## tetragonal SrPdZnGa2 (space group I-4m2)
BEEF-vdW results
remark: doubtful: it includes the strain energy of another functional's geometry
ΔEf: -0.50 eV atom⁻¹

## Mg4ZnSe5 (space group R3m), (11-20) surface, 6.2 Å film
N12-SX results
IP: 6.36 eV

## PdCuZnAl (space group F-43m), (110) surface, 4.2 Å film
r²SCAN+SOC results
specific surface energy: 1.35 J/m²

## AuInTe2, neutral Te-on-In antisite defect in a sheet, 32-atom supercell
HSE12 results
theoretical maximum bandgap in the neighbourhood of the Fermi energy: 1.272 eV
theoretical energy gap between occupied and unoccupied states: 1.272 eV
total spin magnetic moment of the cell: 1 Bohr magnetons
highest spin moment of any atom: 0.350 Bohr magnetons

## rhombohedral LiLuS2 (space group R-3m), neutral interstitial O, 28-atom supercell
r²SCAN results
largest displacement of a host atom: 0.641 Å

## tetragonal Hf2FeIr2CoGa2 (space group P-4m2), neutral Co vacancy, 32-atom supercell
N12 results
highest spin moment of any atom: 0.842 Bohr magnetons

## hexagonal Zr2BiAs (space group P63/mmc), Cd incorporated on the Bi sublattice, 1-in-8 replacement
DFT-LDA results
remark: doubtful: it includes the strain energy of another functional's geometry
substitution energy E_sub: 1.83 eV

## trigonal MnPbTeO6 (space group P312), neutral O vacancy, 27-atom supercell, referenced to the pure elements
HSE results
remark: not the ground state; doubtful: it includes the strain energy of another functional's geometry
formation energy E_f: 2.74 eV

## Cs2KInCl6 (space group Fm-3m), Hg substituting for In, 1 in 4
HSE12s results
theoretical maximum bandgap in the neighbourhood of the Fermi energy: 4.208 eV
theoretical energy gap between occupied and unoccupied states: 0.000 eV
total spin magnetic moment of the cell: 1 Bohr magnetons
highest spin moment of any atom: 0.136 Bohr magnetons

## cubic Sc4IrRh3Pt4Zn4 (space group P-43m)
GGA-PBEsol results
V/N: 14.9 A^3/atom

## YBiO4 (space group C2/c), (010) surface, 16.6 Å film
GGA-PBEsol results
IP: 7.05 eV

## orthorhombic perovskite YGaO3, Hf incorporated on the Y sublattice, 1-in-8 replacement
HSE results
remark: doubtful: it includes the strain energy of another functional's geometry
substitution energy E_sub: 3.20 eV

## orthorhombic CrCoB(110) surface (space group Fmmm), 3.5-Å-thick slab
PBEsol+DMFT results
theoretical electronic band gap: 0.00 eV

## triclinic LiPVO4F (space group P-1), Mo incorporated on the vanadium sublattice (site 1 of 2), 25% Mo doping
TASK results
total spin magnetic moment of the cell: 9 Bohr magnetons

## tetragonal Sc3Pd2Cu(110) surface (space group P4/mmm), 6.9-Å-thick slab
HSE results
DOS within ~0.2 eV of EF: 0.581 states/eV per atom

## LiUN2 (space group I41/amd), (001) surface, 11.0 Å film
HSE results
highest spin moment of any atom: 0.883 Bohr magnetons

## monoclinic ordered Sb2SSe0.5Te1.5 (space group Cm), two-dimensional crystal, layer count 1
rVV10 results
average nearest-neighbor distance: 2.828 Å
vertical height h between the lowest and highest atoms: 7.300 Å
cell parameter a: 4.250 Å
cell length b: 7.214 Å

## monoclinic ordered In0.625Ga0.375P0.5As0.5 (space group Cm), neutral Ga-on-In antisite defect (site 2 of 5), 32-atom supercell, referenced to the pure elements
r²SCAN+D3(BJ) results
formation energy E_f: -0.14 eV

## hexagonal PtAu3(11-20) surface (space group P-6m2), 8.4-Å-thick slab
HISS results
remark: doubtful
DOS within ~0.2 eV of EF: 0.278 states/eV per atom

## tetragonal Ti2WB2 (space group P4/mbm)
GGA-PBEsol results
minimum optical phonon frequency ω_min at the Γ point (imaginary modes negative): 148.1 1/cm

## monoclinic V2MoRuCN (space group C2)
r²SCAN results
cell parameter a: 5.851 Å
cell length b: 7.743 Å
lattice constant c: 4.116 Å
crystallographic density Dx: 8.134 g/cc
average nearest-neighbor distance: 2.029 Å
average distance between Mo and its 3 nearest neighbours: 2.088 Å

## WCr4 (space group I4/m), (110) surface, 9.2 Å film
GGA-PBEsol results
theoretical electronic band gap: 0.00 eV

## Cr2O3 (space group Immm), (010) surface, 3.9 Å film
rigid-ion Morse (force field) results
remark: not the ground state
specific surface energy: 2.67 J/m²

## monoclinic Mg4MnNi7 (space group P2/m), dopants far apart
MS1 results
remark: doubtful
DOS spin polarization near EF: -11.64 %
total spin magnetic moment of the cell: 11.82 Bohr magnetons

## TaPd6Cu5, (010)-oriented film, thickness ≈ 12 Å, indexed as {110} in the underlying tetragonal cell, Au substituted for the outermost Cu
HSE results
DOS within ~0.2 eV of EF: 0.231 states/eV per atom

## tetragonal TiNbZn2 (space group P4/mmm), neutral interstitial N, 32-atom supercell
DFT-LDA results
DOS within ~0.4 eV of EF: 0.671 states/eV per atom

## MnPt3O8, Sb incorporated on the Pt sublattice in a sheet, 1-in-9 replacement
r²SCAN results
theoretical maximum bandgap in the neighbourhood of the Fermi energy: 0.990 eV
theoretical energy gap between occupied and unoccupied states: 0.082 eV

## tetragonal perovskite SnTiO3
r²SCAN results
cell parameter a: 3.805 Å
lattice constant c: 4.579 Å

## orthorhombic YGa4(100) surface (space group Imma), 4.4-Å-thick slab
HSE results
work function Φ: 3.73 eV

## trigonal Rh3Ge2 (space group P-3m1)
optB88-vdW results
remark: doubtful
DOS within ~0.4 eV of EF: 0.321 states/eV per atom

## tetragonal Ba2MgS2I2 (space group I4/mmm)
TM results
theoretical direct gap Eg,dir: 2.764 eV

## rhombohedral SrZnO2(11-20) surface (space group R-3m), 7.6-Å-thick slab
DFT-LDA results
IP: 5.03 eV